Calculations on Co3Ti3Te2O16 in Cm, monoclinic with r²SCAN+U yield a net magnetization of 0.1 μB per atom.
With r²SCAN+U, we obtain for Fe5O3F7 in C2 a net magnetization of 0.2 μB per atom.
With r2SCAN, we obtain for CaMg2Rh3O8 in R3m, rhombohedral a net magnetization of 0.0 μB per atom.
With r2SCAN, we obtain for Sr2Ni2ZrS5 in C2/m a net magnetization of 0.0 μB per atom.